{"compound": "La2LuSe3", "space_group": "P-3m1", "method": "r²SCAN+rVV10", "La 5d partial density of states at the Fermi level per eV per La atom": 0.82, "La 4f partial density of states at the Fermi level per eV per La atom": 0.22, "Lu 5d partial density of states at the Fermi level per eV per Lu atom": 0.60, "Lu 4f partial density of states at the Fermi level per eV per Lu atom": 0.002, "Se 4p partial density of states at the Fermi level per eV per Se atom": 0.066}
{"compound": "Rh3Ir", "space_group": "I4/mmm, tetragonal", "method": "DFT-r2SCAN", "plasma energy ħω_p [eV]": 8.55, "rms Fermi velocity ⟨v_F²⟩^(1/2) [×10⁵ m/s]": 5.90, "ρ·λ [×10⁻¹⁶ Ω m²]": 4.26, "plasma frequency along the direction where it is lowest [eV]": 8.14, "highest plasma frequency ω_p in any direction [eV]": 8.75, "ρλ along the most favorable axis [×10⁻¹⁶ Ω m²]": 4.10}